Simulation summary

Task: estimate the transition-state theory on r²SCAN+rVV10 result for the reaction O-H* + LaCp3 → O-La(C5H5)2* + CpH (LaCp3 = tris(cyclopentadienyl)lanthanum) at a full inhibitor layer of (dimethylamino)trimethylsilane (bound by SiMe3(NMe2) + H* → SiC3H9* + C2H7N; 2.5 per nm²), less one molecule per cell, on amorphous HfO2 with 6.7 OH per nm² (1.19 nm² cell, gas at 10 Pa) (remark: not checked against measurements; one patch of a glass that a learned potential made; with estimated vibrations).
Answer: log10 of net reaction events per site per second at 150 °C, disregarding competing reactions -0.3, log10 of net reaction events per site per second at 250 °C, disregarding competing reactions -0.6 and log10 of net reaction events per site per second at 350 °C, disregarding competing reactions -0.8